Computed values

Crystal  Space group  Case  Functional  E_surf [J m⁻²]
Fe₃Ni (310)  P4/mmm, tetragonal  -  r²SCAN  2.58
MnCoSi₄ (103)  I4₁/acd, tetragonal  ISPIN = 1  r²SCAN  2.00